Y3In2N5 (No. 166) was studied in PET-OMat-S (machine-learned potential), where its elastic modulus C44 equals 86.12 GPa.